First-principles data

According to r2SCAN on HSE06 geometries, Sr_Hf-Ti_Hf in monoclinic HfO2 (space group P21/c) (charge -1, spin 1/2, about C1 symmetry, nucleus: O with 1 Ti at 1.86 Å, 1 Hf at 2.12 Å, 1 O at 2.12 Å and 1 Sr at 2.50 Å, 2.12 Å from the atom with the most spin) (remark: this charge is never the stable one; in a test radical the isotropic part was over 25% off the all-electron value) has a Fermi contact hyperfine coupling a_iso of ¹⁷O of -74.6 MHz and an electron–nuclear dipolar coupling constant T for ¹⁷O (A∥ = A_iso + 2T) of -59.4 MHz.

According to r²SCAN, an O atom (bonded to 3 Ga; 2.78 Å from the defect) at an O vacancy with one H 2.2 Å away (charge -1; as H on metal; the missing O was bonded to 3 Ga; the metals nearest to the vacant site are Ga at 1.5 Å, Ga at 1.6 Å, Ga at 2.2 Å, In at 3.2 Å and Ga at 3.4 Å) in a-InGaO (In:Ga = 1:5) (remark: such values missed their lab check; a learned potential made the glass; metals trap two of the electrons, and in HSE06 such forms are almost never as stable as charge +1) has a ¹⁷O quadrupole coupling C_Q (eQV_zz/h) of 5.93 MHz and an EFG asymmetry parameter η of 0.36.

According to r²SCAN, an O atom (bonded to 4 In; 3.15 Å from the defect) at interstitial H (charge +1; as a hydroxyl; nearest metals In at 2.6 Å, In at 2.8 Å, In at 2.9 Å, In at 2.9 Å and In at 3.1 Å) in amorphous In-Zn oxide (In:Zn = 5:1) (remark: not checked against measurements; a learned potential made the glass; without the cell's charged background, about 0.2 eV higher per unit of positive charge; with the core hole its sign may differ) has an initial-state O 1s core-level shift (CLS) from the mean O binding energy in the defect-free film of 0.19 eV and a defect-induced initial-state shift in the O 1s binding energy of the same atom of 0.11 eV.

At the r²SCAN level, interstitial Na (Na_i) diffusion in IrSi (space group Pnma) (lattice parameters b < a < c) shows a net atomic charge of Na from Bader analysis, lowest-energy state of 0.77 e, a Na magnetic moment in the lowest-energy configuration of 0 Bohr magnetons, a ΔV_rel (ground state) of 24.3 Å3, a minimum Na-Si distance in the ground state of 2.61 angstrom and a minimum Na-Ir distance in the ground state of 2.69 angstrom.